Computed values

amorphous SiO2 with 4.1 OH per nm², surface O atom (bonded to Si, and to Si of the adsorbate; 0.3 Å below the adsorbate-free surface's top heavy atom; one of 2 alike) beside the adsorbed product of the step O-H* + O-SiH(NMe2)2* → (O)2SiH(NMe2)* + HNMe2 (earlier: SiH(NMe2)3 binds at O-H and loses NMe2 as HNMe2), coverage 0.69 per nm² by HSE06 ΔSCF on r2SCAN+rVV10 geometries (remark: its lab check passed, but had no case like this; one small patch, and a learned potential made the glass; the surface is metastable, as it has a lower form; the product may have lower forms) => O 1s binding energy (referenced to the vacuum level of the adsorbate-free surface, calibrated to one measured line) 538.10 eV, XPS chemical shift of O 1s from the substrate component -0.07 eV